First-principles data

When Al substituting for In (12-fold site) in BaPt4In6 in P-6m2 (1 in 18) is calculated with r2SCAN, the substitutional energy is -0.16 eV.